DFT results

DFT-r2SCAN gives FeCo (Amm2, orthorhombic) a nearest-neighbour Fe–Co distance of 2.42 angstrom.